Simulation summary

crystal & symmetry & theory & remark & net magnetic moment μ [μ_B/atom] \\
\hline
orthorhombic Mn$_2$NF & Cmmm & DFT (r2SCAN) & the magnetic order is undecided & 0.09 \\
Cu2NbO3 & P1 & DFT (r2SCAN) & - & 0.00 \\
orthorhombic iron orthovanadate & Cmcm & r2SCAN+U & - & 0.00 \\
Li16CuTi5Nb2Si8O39(O2) & P1 & DFT (r2SCAN) & - & 0.00 \\
rhombohedral K$_3$Au$_3$Bi$_2$ & R-3m & r2SCAN+rVV10 & - & 0.00 \\
Sr4Ni3O9 & P321 & r2SCAN+U & the magnetic order is undecided & 0.04 \\
monoclinic FeTa$_2$Te$_6$ & P2$_1$/m & r2SCAN+rVV10 & - & 0.00 \\
Sc3Sn4B & P-1 & DFT (r2SCAN) & the magnetic order is undecided & 0.02 \\
orthorhombic SrYSnSb$_3$ & Cmcm & DFT (r2SCAN) & - & 0.00 \\
orthorhombic Ta$_7$Si & Cmcm & DFT (r2SCAN) & - & 0.00 \\
tetragonal CdFe$_2$Te$_4$ & I-4 & hybrid DFT (HSE06) & - & 0.00 \\
monoclinic LaAu$_3$C$_3$ & Cm & DFT (r2SCAN) & - & 0.00 \\